| Formula | Space group | Theory | Result |
|---|---|---|---|
| BeAl2SiN4 | I-42m | r2SCAN | largest linear electro-optic coefficient 0.70 pm/V; maximum electro-optic figure of merit n³r 6.19 pm/V; highest n³r normalized by the relative permittivity in the field direction 0.71 pm/V |
| Al8SiO14 | Pmc21 | r2SCAN | largest linear electro-optic coefficient 0.18 pm/V; maximum electro-optic figure of merit n³r 0.78 pm/V |